We ran r2SCAN meta-GGA on an O atom (bonded to 2 In and 1 Ga at 1.85 to 2.12 Å) in amorphous phase of In-Ga-Zn-O with 2:2:1 cation stoichiometry (pristine structure from quench run 6) (remark: such values missed their lab check; a learned potential made the glass) and found that its quadrupole coupling C_Q of ¹⁷O is 4.43 MHz and its field-gradient asymmetry η is 0.54.